Simulation summary

formula & space group & functional & result \\
\hline
orthorhombic As1 Mg2 N3 & Cmc21 & HSE06 & calculated smallest direct band-gap energy E_g,dir 4.22 eV; calculated band-gap energy (incl. SOC) 4.10 eV \\
tetragonal Ba8 Bi4 F2 O1 & I4/mmm & r²SCAN+rVV10 & calculated smallest direct band-gap energy E_g,dir 0.52 eV \\